La3PAs2(100) surface [Immm, No. 71], 8.6 Å film / PBEsol / surface energy 1.21 J/m2
BiSn5Mg6 [C2/m, No. 12], neutral Sn self-interstitial, 24-atom cell, from the pure elements / MS-PBEl (remark: doubtful: it includes the strain energy of another functional's geometry) / defect formation energy 1.88 eV
GaIr3Y2(10-10) surface [P63/mmc, No. 194], 4.7 Å film / HISS (remark: doubtful: it includes the strain energy of another functional's geometry) / surface energy 1.96 J/m2
FeMn(10-10) surface [P-3m1, No. 164], 4.2 Å film / PBEsol (remark: doubtful) / net moment 0.39 μB/atom
PdPtZrSc, (110)-oriented film, about 9 Å thick, with Cu for the outermost Pd / N12 / density of states within about 0.2 eV of the Fermi level 0.947 states/eV per atom
Mg3Y2Au4, (10-10) film, about 8 Å thick (on the ordered crystal's own axes), with Ag for the outermost Au / PBEsol / mean distance to the nearest neighbour 2.785 Å / height between the outermost atoms 6.232 Å / distance from a replaced site to the nearest atom of the rest of the film 2.770 Å
In3Ni2 [P-3m1, No. 164], substitutional Ti on the In site (11-fold site), 1 in 18 / PBEsol / density of states within about 0.4 eV of the Fermi level 0.388 states/eV per atom
AlCuCa(100) surface [Pnma, No. 62], 10.5 Å film / r2SCAN / mean distance to the nearest neighbour 2.636 Å / distance between the film's outermost nuclei 9.690 Å / shortest distance between two atoms 2.403 Å
Au7Pd2 [P-31m, No. 162] / HSE06 / density of states within about 0.4 eV of the Fermi level 0.262 states/eV per atom
Ag3Pd, (100)-oriented film, about 12 Å thick ({0001} on the underlying hexagonal axes), with Au for the outermost Ag / r2SCAN / density of states within about 0.2 eV of the Fermi level 0.259 states/eV per atom
Ti6O(100) surface [Cmmm, No. 65], 8.8 Å film / vdW-DF-cx / work function 3.66 eV
CuScGe(10-10) surface [P-62m, No. 189], 16.7 Å film / vdW-DF / density of states within about 0.2 eV of the Fermi level 0.244 states/eV per atom
Cu2ICl [P-4m2] / r2SCAN+D4 / volume 22.8 Å³/atom
ZnAgZr4 [P4/mmm, No. 123] / r2SCAN+D3(BJ)-ATM / energy of formation -0.16 eV/atom
ordered Ca3Si0.5Ge0.5O [Fm-3m, No. 225] / BEEF-vdW / shear modulus (Hill average) 48.90 GPa / Young's modulus (Hill average) 113.6 GPa / highest zone-centre vibration of the computed cell 374.7 cm⁻¹ / Poisson's ratio (Hill average) 0.162 / longitudinal speed of sound in a polycrystal 6.470 km/s / transverse speed of sound in a polycrystal 4.110 km/s
Cu3Zr [P63/mmc, No. 194] / PET-MAD-S 1.6 (machine-learned potential) / volume 14.4 Å³/atom